Within r2SCAN+SOC, the (11-20) surface of V2GaC (space group P63/mmc) (4.4 Å film) (remark: doubtful: it includes the strain energy of another functional's geometry) is found to have an E_surf of 2.55 J/m². GaSeTe (space group P1) was studied in r2SCAN meta-GGA, where its average volume per atom equals 28.1 Å^3/atom. Within HSE06 hybrid DFT, the (100) surface of IrCuZnGa (space group I-4m2) (3.8 Å film) (remark: doubtful: it includes the strain energy of another functional's geometry) is found to have an E_surf of 1.28 J/m². The (11-20) surface of In5N4P (space group R3m) (7.2 Å film) was studied in r2SCAN meta-GGA, where its calculated smallest direct gap equals 0.608 eV. Within HSE06 hybrid DFT, P substituting for S (next to 2 Be) in BeHgZnS3 (space group Imm2) (1 in 15) is found to have a calculated largest spacing between adjacent energy levels near the Fermi level of 1.371 eV, a calculated energy gap between occupied and unoccupied states of 0.746 eV, a net magnetic moment of the simulation cell (spin only) of 1 μB and a maximum site-projected spin moment of 0.259 μB. an Ag2HgGeSSe3(010) slab (space group Cm) (16.6 Å thin film) was studied in r2SCAN meta-GGA, where its ionization potential (IP) equals 6.01 eV. A (001)-oriented surface of tungsten molybdenum oxide (WMo2O6) (space group P42/mnm) (16.2 Å thin film) was studied in HSE06 hybrid DFT (remark: doubtful: it includes the strain energy of another functional's geometry), where its E_surf equals 0.88 J/m². Within r2SCAN meta-GGA, Ga2GeS (space group I-42d) is found to have a hole conductivity effective mass (directional harmonic mean) of 0.261 m_0, a Hill-averaged shear modulus G_H of 38.11 GPa, a Hill-averaged Young's modulus of 96.14 GPa, a stiffness matrix element C11 of 99.47 GPa, a stiffness matrix element C12 of 53.68 GPa and a stiffness matrix element C13 of 48.11 GPa. Within r2SCAN meta-GGA, Sc6Ag5AuAl6 (space group P3) is found to have an electronic density of states near the Fermi level (within about 0.4 eV) of 0.413 states/eV per atom and a mixing enthalpy with respect to P-62c ScAuAl and P-62c ScAgAl of -3.197 meV atom⁻¹. A (010)-oriented surface of yttrium scandium aluminum nitride (Y3Sc2AlN6) (space group C2/m) (4.9 Å thin film) was studied in r2SCAN meta-GGA, where its E_surf equals 2.79 J/m². Within PET-OMat-S (machine-learned potential), manganese chromium cobalt germanide (Mn3CrCo4Ge4) (space group C2/m) is found to have a bulk elastic modulus of 148 GPa. Hf12Ga3SiC8 (space group P-62m) (two widely spaced dopants) was studied in r2SCAN meta-GGA, where its electronic density of states near the Fermi level (within about 0.4 eV) equals 0.206 states/eV per atom and its energy change ΔE on forming the pair from isolated defects equals -0.303 eV. Within DFT (PBEsol), In3GaSbAs3 (space group Pm) is found to have a calculated density of 5.718 g/cm3, a mean nearest-neighbour distance of 2.592 Å, a cell length a of 6.881 Å, a cell parameter along the b axis of 4.328 Å, a c-axis length of 7.425 Å and a β (conventional cell) of 92.44 degrees. O_i (q = 0) in tantalum niobium vanadium carbide (Ta4Nb3VC8) (space group P2/m) (pure-element reservoirs, 32-atom supercell) was studied in HSE06 hybrid DFT (remark: doubtful: it includes the strain energy of another functional's geometry), where its ΔE_f equals 2.20 eV. TaCrAlC (space group P63mc) was studied in PET-OMat-S (machine-learned potential), where its stiffness matrix element C44 equals 124.9 GPa, its Poisson's ratio ν_H in the Hill approximation equals 0.226, its polycrystalline P-wave velocity equals 5.905 km s⁻¹, its transverse elastic wave velocity in the polycrystal equals 3.514 km s⁻¹ and its Debye characteristic temperature from elastic data equals 492.2 K. an intermetallic Y6CoCu5(001) slab (space group Immm) (14.4 Å thin film) was studied in HSE06 hybrid DFT, where its electronic density of states near the Fermi level (within about 0.2 eV) equals 0.573 states/eV per atom. Within PET-OMat-S (machine-learned potential), La8P4Se2S (space group C2/m) is found to have a bulk elastic modulus of 63 GPa. Within WC, Zr_Ti (site 1 of 2) in titanium niobium molybdenum nitride (Ti2NbMo3N6) (space group R3) (1/8 substitution) is found to have an electronic density of states near the Fermi level (within about 0.4 eV) of 0.354 states/eV per atom. A neutral Ir vacancy (next to 5 Al, 4 Cu, 2 Ir and 1 Mo) in MoIr4Cu3Al4 (space group C2) (36-atom cell) was studied in SOGGA, where its electronic density of states near the Fermi level (within about 0.4 eV) equals 0.517 states/eV per atom. A neutral Pd vacancy (site 3 of 5) in Y3TaPd12 (space group P4/mmm) (32-atom cell, from the pure elements) was studied in DFT (PBEsol), where its ΔE_f equals 1.93 eV. Within r2SCAN meta-GGA, Zn_Ga in scandium silver gallium sulfide (ScAg2GaS4) (space group I-4) (1/5 substitution) is found to have a calculated largest spacing between adjacent energy levels near the Fermi level of 2.154 eV and a calculated energy gap between occupied and unoccupied states of 0.000 eV. an intermetallic ScPtSn(110) slab (space group F-43m) (9.0 Å thin film) was studied in DFT (PBEsol), where its WF equals 3.89 eV. Rh5Co8Ni3 (space group P3m1) was studied in PBEsol+DMFT, where its maximum dynamically screened moment of a d shell in the paramagnetic state equals 0.986 μB and its max. d-shell μ_inst equals 1.706 μB. Within r2SCAN+D3(BJ)-ATM, a neutral Ga vacancy (site 1 of 2) in Mg3Ga2GeO8 (space group Cm) (28-atom cell, from the pure elements) is found to have a ΔE_f of 9.34 eV. Within RS-DDH, H_i (q = 0) in calcium ruthenium oxide (CaRuO4) (space group I41/amd) (supercell size: 48 atoms) is found to have a calculated largest spacing between adjacent energy levels near the Fermi level of 2.153 eV, a calculated energy gap between occupied and unoccupied states of 2.153 eV, a net magnetic moment of the simulation cell (spin only) of 1 μB and a maximum site-projected spin moment of 0.910 μB. Br_S in Ni5GeS2 (space group I4/mmm) (1/8 substitution) was studied in r2SCAN+rVV10 (remark: doubtful: the cells may be in different spin or electronic states, so their differences needn't come from the stated change), where its energy of substitution equals 0.56 eV. Within GAM, Cd_Ag in CaAgSeCl (space group R-3m) (1/8 substitution) (remark: doubtful: the moment doesn't fit the electron count, so bands are partly filled on this k-mesh) is found to have a net magnetic moment of the simulation cell (spin only) of 0.778 μB and a maximum site-projected spin moment of 0.116 μB. Within HSE06 hybrid DFT, a L21 TiPd2In(110) slab (6.7 Å thin film) is found to have a calculated band gap E_g of 0.00 eV. Within DFT (PBEsol), a (100)-oriented surface of calcium rhodium gallium germanide (CaRh2GaGe) (space group I4mm) (10.4 Å thin film) is found to have an E_surf of 1.64 J/m². Mg2Y (space group I41/amd) was studied in r2SCAN meta-GGA, where its cell length a equals 4.759 Å, its c-axis length equals 27.86 Å, its calculated density equals 2.896 g/cm3, its mean nearest-neighbour distance equals 3.260 Å and its minimum distance between any two atoms equals 3.259 Å. Within HSE12s, Pb_As in a sheet of AsP3 (1/12 substitution) (remark: doubtful) is found to have an ionization potential (IP) of 5.71 eV. Within r2SCAN meta-GGA, Mg4CdHgSe6 (space group P1) is found to have a mixing enthalpy with respect to Cc Mg2CdSe3 and Cc Mg2HgSe3 of 0.095 meV atom⁻¹.